Computed values

Compound & Case & Theory & Remark & Initial-state contribution to the O 1s binding energy shift from the average over O atoms in the defect-free film [eV] & Initial-state O 1s core-level binding energy shift relative to the same atom in the defect-free structure [eV] \\
\hline
amorphous InGaZnO4 of low density (5.24 g/cm³) & O atom (bonded to 1 In, 1 Ga and 2 Zn; 2.83 Å from the defect) at an O vacancy (charge +2; the missing O was bonded to 1 In, 2 Ga and 1 Zn; nearest metals Ga at 1.9 Å, Ga at 2.0 Å, Zn at 2.1 Å, In at 2.5 Å and Zn at 3.7 Å) & r2SCAN meta-GGA & not checked against measurements; a learned potential made the glass; includes a lasting rearrangement of the glass; without the cell's charged background, about 0.2 eV higher per unit of positive charge; with the core hole its sign may differ & 0.33 & 0.02 \\